PBEsol predicts that Sr2HfZrO6 (#25) has a mean electron mass of 0.57 electron masses.

PBE+D3(BJ) gives InS (P63/mmc) (on the lattice of InSe) a mean electron mass of 0.14 electron masses. Measurements on unstrained InS (orthorhombic, Pnnm) find an electron mass of 0.4 m_e.

LDA predicts that LiNbO3 (lithium niobate) (#12) (uniaxial [010] strain of -1.6%) has a mean electron mass of 1.19 electron masses.

GFN1-xTB (tight binding) gives B6N5As (#155) a mean electron mass of 0.85 electron masses.